Simulation summary

Task: estimate the r²SCAN on PBEsol geometries result for randomly placed W atoms on Ta sites in Ta2N in P-3m1 (12.1 per 100 lattice sites, or 18% of the Ta sites).
Answer: rough share of the projected density of states at the Fermi level (on N) 6 % and rough share of the projected density of states at the Fermi level (on W) 24 %

Q: What does r²SCAN on PBEsol geometries give for zirconium atoms randomly occupying aluminum lattice sites in NiAl in #221 (11.8 defects per 100 lattice sites, i.e. 24% of the Al sublattice)?
A: The rough share of the projected density of states at the Fermi level (on Ni) is 79 %, the rough share of the projected density of states at the Fermi level (on Al) is 5 % and the rough share of the projected density of states at the Fermi level (on Zr) is 16 %.

Q: What does r²SCAN on PBEsol geometries give for niobium atoms randomly occupying molybdenum lattice sites in Mo in #229 (N_defects/N_sites = 6.0/100)?
A: The rough share of the projected density of states at the Fermi level (on Mo) is 95 % and the rough share of the projected density of states at the Fermi level (on Nb) is 5 %.

Q: What does r²SCAN on PBEsol geometries give for copper atoms randomly occupying titanium lattice sites in TiN in #225 (2.9 defects per 100 lattice sites, i.e. 6% of the Ti sublattice)?
A: The rough share of the projected density of states at the Fermi level (on Ti) is 87 %, the rough share of the projected density of states at the Fermi level (on N) is 11 % and the rough share of the projected density of states at the Fermi level (on Cu) is 2 %.

Task: estimate the r²SCAN on PBEsol geometries result for indium atoms randomly occupying tungsten lattice sites in W in #229 (N_defects/N_sites = 3.0/100).
Answer: rough share of the projected density of states at the Fermi level (on W) 99 % and rough share of the projected density of states at the Fermi level (on In) 1 %

Task: estimate the r²SCAN on PBEsol geometries result for randomly placed Ar atoms on Rh sites in Rh in Fm-3m (5.8 per 100 lattice sites).
Answer: rough share of the projected density of states at the Fermi level (on Rh) 99 % and rough share of the projected density of states at the Fermi level (on Ar) 1 %

Task: estimate the r²SCAN on PBEsol geometries result for hafnium atoms randomly occupying silicon lattice sites in NiSi in #62 (3.1 defects per 100 lattice sites, i.e. 6% of the Si sublattice) (remark: many defects may have changed form on relaxing).
Answer: rough share of the projected density of states at the Fermi level (on Ni) 78 %, rough share of the projected density of states at the Fermi level (on Si) 16 % and rough share of the projected density of states at the Fermi level (on Hf) 6 %

Q: What does r²SCAN on PBEsol geometries give for zirconium atoms randomly occupying scandium lattice sites in Al3Sc in #221 (5.8 defects per 100 lattice sites, i.e. 23% of the Sc sublattice)?
A: The rough share of the projected density of states at the Fermi level (on Sc) is 54 %, the rough share of the projected density of states at the Fermi level (on Al) is 30 % and the rough share of the projected density of states at the Fermi level (on Zr) is 16 %.